Computed values

In4GaSb3As2 (R3m); PBEsol; E_f -0.11 eV atom⁻¹
V3Cr7W2 (Immm); SevenNet-0 (machine-learned potential); atomic volume 12.8 Å3/atom